Computed values

formula & functional & Se-L bond length (L bound through C) [angstrom] & IAO charge on the central Se [e] & q_Bader(Se), central atom [e] \\
\hline
gaseous SeMe2 & PBE0-D3(BJ) & 1.939 & 0.15 & 0.18 \\